DFT results

formula & space group & case & functional & energy relative to the unstrained cell [meV/atom] & uniaxial stress, positive in tension [GPa] \\
\hline
SnSi3O8 & P2/m & +0.75% uniaxial strain along [001] & rigid-ion Morse (force field) & 0.529 & 2.451 \\